Simulation summary

formula & space group & case & functional & magnetic moment [Bohr magnetons per atom] \\
\hline
In$_2$CoNi$_2$Pd & No. 65 & at the lattice parameters of PdNi$_2$AgIn$_2$ & MS0 & 0.5 \\